First-principles data

formula	space group	system	method	remark	result
ordered Ga0.4Al0.6N	R3m	pressurized to 6 GPa	PET-OMAD-S (machine-learned potential)	-	volume 11 Å³ per atom
Zr2RuGe	P21/m	-	HSEsol	-	electronic DOS in a window of about ±0.2 eV centered on the Fermi energy 0.271 states/eV per atom
ordered Mg0.5Cd0.5S0.5Se0.5	R3m	-0.75% biaxial strain parallel to (0001)	r2SCAN	-	a-axis length 4.133 Å; c lattice constant 20.64 Å; crystallographic density D_x 4.041 g/cm3; ⟨d_NN⟩ 2.522 Å; shortest S–neighbor distance in the first coordination shell 2.488 Å; largest S–ligand distance in the first coordination shell 2.545 Å
ordered MgS0.8Te0.2	I-4m2	-2% biaxial strain parallel to (001)	r2SCAN	-	ε_s 7
L12 PdNi3	Pm-3m	-	WC	-	electronic DOS in a window of about ±0.2 eV centered on the Fermi energy 1.648 states/eV per atom; mean magnitude of the group velocity on the Fermi surface 2.586 10⁵ m/s; spin polarisation near the Fermi level -77.59 %; maximum spin magnetic moment on a single atom 0.744 μB
LuRb3Cl6	R-3	-	SevenNet-0 (machine-learned potential)	-	volume 35 Å³ per atom
H5NI2	Imm2	-	rVV10	-	bulk modulus B 13 GPa
MgCaLi2Br4Cl2	P1	under uniaxial strain of +2% in the [010] direction	PBEsol	-	ε_s 9
MoW2VSi8	Pmmm	-	PET-OMat-S (machine-learned potential)	-	volume 13 Å³ per atom
MgCaNa2As2	P-4m2	-	PET-OMat-S (machine-learned potential)	-	volume 27 Å³ per atom
AlRbAsH	P3m1	-	PBEsol	-	bulk modulus B 35 GPa
SrB2Se4	Cccm	-	PBEsol	without LO-TO splitting	maximum zone-center phonon frequency (no LO-TO splitting) 714 cm-1